Simulation summary

MACE-MPA-0 (machine-learned potential) run on ZnYAlSeTe3 in P1, No. 1 finished: modulus of rigidity (Hill average) = 13.27 GPa, Young's modulus (Voigt–Reuss–Hill average) = 35.54 GPa, VRH Poisson's ratio = 0.339, polycrystalline longitudinal elastic wave velocity vl = 3.354 km s⁻¹, transverse elastic wave velocity in the polycrystal = 1.655 km s⁻¹, Debye temperature from elastic wave velocities = 175.2 K
MACE-MPA-0 (machine-learned potential) run on Ba2GaSnAs in P21/m, No. 11 finished: modulus of rigidity (Hill average) = 12.28 GPa, Young's modulus (Voigt–Reuss–Hill average) = 31.19 GPa, VRH Poisson's ratio = 0.270, polycrystalline longitudinal elastic wave velocity vl = 2.806 km s⁻¹, transverse elastic wave velocity in the polycrystal = 1.576 km s⁻¹, Debye temperature from elastic wave velocities = 157.9 K
DFT (LDA) run on KBiSTe in R3m, No. 160 finished: modulus of rigidity (Hill average) = 20.86 GPa, Young's modulus (Voigt–Reuss–Hill average) = 52.90 GPa, elastic constant C11 = 71.84 GPa, elastic constant C12 = 22.35 GPa, elastic constant C13 = 25.49 GPa
PET-OMat-S (machine-learned potential) run on Ag3GaTe4 in I-42m, No. 121 finished: modulus of rigidity (Hill average) = 4.66 GPa, Young's modulus (Voigt–Reuss–Hill average) = 13.45 GPa, elastic constant C11 = 42.93 GPa, elastic constant C12 = 38.69 GPa, elastic constant C13 = 38.18 GPa, elastic constant C33 = 47.08 GPa
PET-OMAD-S (machine-learned potential) run on Ge3Si6C in Imm2 finished: modulus of rigidity (Hill average) = 54.14 GPa, Young's modulus (Voigt–Reuss–Hill average) = 136.3 GPa, VRH Poisson's ratio = 0.259, empirically estimated Vickers hardness = 8.175 GPa, polycrystalline longitudinal elastic wave velocity vl = 6.828 km s⁻¹, transverse elastic wave velocity in the polycrystal = 3.893 km s⁻¹
SevenNet-l3i5 (machine-learned potential) run on ScGaSi2 in P-3m1, No. 164 finished: modulus of rigidity (Hill average) = 11.44 GPa, Young's modulus (Voigt–Reuss–Hill average) = 32.82 GPa, elastic constant C11 = 99.95 GPa, elastic constant C12 = 86.17 GPa, elastic constant C13 = 70.33 GPa, elastic constant C33 = 95.15 GPa
EAM (force field) run on Fe2Pd8Ni in C2/m finished: modulus of rigidity (Hill average) = 53.94 GPa, Young's modulus (Voigt–Reuss–Hill average) = 147.9 GPa, VRH Poisson's ratio = 0.371, polycrystalline longitudinal elastic wave velocity vl = 4.875 km s⁻¹, transverse elastic wave velocity in the polycrystal = 2.208 km s⁻¹, Debye temperature from elastic wave velocities = 307.9 K
SevenNet-l3i5 (machine-learned potential) run on Hf4Ni3Zn in P4/mmm finished: modulus of rigidity (Hill average) = 28.04 GPa, Young's modulus (Voigt–Reuss–Hill average) = 78.90 GPa, elastic constant C11 = 178.2 GPa, elastic constant C12 = 118.1 GPa, elastic constant C13 = 126.9 GPa, elastic constant C33 = 170.7 GPa
SevenNet-0 (machine-learned potential) run on Sr4MgZn3Ge4 in Imm2 finished: modulus of rigidity (Hill average) = 12.89 GPa, Young's modulus (Voigt–Reuss–Hill average) = 34.54 GPa, VRH Poisson's ratio = 0.339, polycrystalline longitudinal elastic wave velocity vl = 3.399 km s⁻¹, transverse elastic wave velocity in the polycrystal = 1.676 km s⁻¹, Debye temperature from elastic wave velocities = 189.2 K
MACE-MPA-0 (machine-learned potential) run on RhGa2 in P4/mmm, No. 123 finished: modulus of rigidity (Hill average) = 49.21 GPa, Young's modulus (Voigt–Reuss–Hill average) = 130.0 GPa, elastic constant C11 = 224.6 GPa, elastic constant C12 = 46.84 GPa, elastic constant C13 = 69.93 GPa, elastic constant C33 = 277.8 GPa
PET-OMat-S (machine-learned potential) run on Cu2ZnSnSe2Te2 in P1, No. 1, ordered P1 structure with 50% unlike-atom pairs finished: modulus of rigidity (Hill average) = 16.31 GPa, Young's modulus (Voigt–Reuss–Hill average) = 43.90 GPa, frequency of the highest optical mode at Γ in the computed cell = 225.6 1/cm, energy per atom referenced to the C2 atomic arrangement = 47.28 meV atom⁻¹, VRH Poisson's ratio = 0.346, polycrystalline longitudinal elastic wave velocity vl = 3.505 km s⁻¹
MACE-MPA-0 (machine-learned potential) run on CsMgP in P4/nmm finished: modulus of rigidity (Hill average) = 15.04 GPa, Young's modulus (Voigt–Reuss–Hill average) = 37.46 GPa, elastic constant C11 = 67.03 GPa, elastic constant C12 = 12.35 GPa, elastic constant C13 = 14.88 GPa, elastic constant C33 = 24.78 GPa
DFT-PBEsol run on wolframite-type ZnWO4 finished: modulus of rigidity (Hill average) = 57.03 GPa, Young's modulus (Voigt–Reuss–Hill average) = 152.9 GPa, VRH Poisson's ratio = 0.340, polycrystalline longitudinal elastic wave velocity vl = 5.457 km s⁻¹, transverse elastic wave velocity in the polycrystal = 2.686 km s⁻¹
PET-OMat-S (machine-learned potential) run on La3YAu4Sn4 in C2/m finished: modulus of rigidity (Hill average) = 32.15 GPa, Young's modulus (Voigt–Reuss–Hill average) = 83.40 GPa, VRH Poisson's ratio = 0.297, polycrystalline longitudinal elastic wave velocity vl = 3.445 km s⁻¹, transverse elastic wave velocity in the polycrystal = 1.852 km s⁻¹, Debye temperature from elastic wave velocities = 207.5 K
DFT-PBEsol run on Zn3Hg3Se5Te in P3m1, No. 156 finished: modulus of rigidity (Hill average) = 18.11 GPa, Young's modulus (Voigt–Reuss–Hill average) = 48.81 GPa, elastic constant C11 = 78.00 GPa, elastic constant C12 = 38.83 GPa, elastic constant C13 = 38.06 GPa, elastic constant C33 = 97.90 GPa
SevenNet-0 (machine-learned potential) run on La2AgAs2O in C2/m, No. 12 (remark: doubtful: it relaxed to a cell whose proportions differ from the given one's by over 8%) finished: modulus of rigidity (Hill average) = 24.17 GPa, Young's modulus (Voigt–Reuss–Hill average) = 64.51 GPa, VRH Poisson's ratio = 0.335, polycrystalline longitudinal elastic wave velocity vl = 3.844 km s⁻¹, transverse elastic wave velocity in the polycrystal = 1.915 km s⁻¹, Debye temperature from elastic wave velocities = 224.4 K